{"formula": "YAB (YAB)", "xc": "r²SCAN", "compression modulus [GPa]": 205}
{"formula": "triclinic Cr(C3H6O)2(SCN)2", "sg": "P-1", "xc": "r2SCAN+rVV10", "compression modulus [GPa]": 13}